First-principles data

HSE06 run on monoclinic ZrO2 (P21/c), C on O's site next to Mg on Zr's site, charge +1, spin 1/2, on the O site with 3 Zr at a mean 2.09 Å, about C1 symmetry, nucleus: Zr with 7 O at 2.05 to 2.30 Å, 3.0 Å from the atom with the most spin (remark: this charge is never the stable one; the isotropic part is numerically unsure by about 3 MHz; the isotropic part lacks core polarization) finished: principal ⁹¹Zr hyperfine value (smallest in size) = -22.3 MHz, principal ⁹¹Zr hyperfine value (middle in size) = -23.0 MHz, principal ⁹¹Zr hyperfine value (largest in size) = -32.5 MHz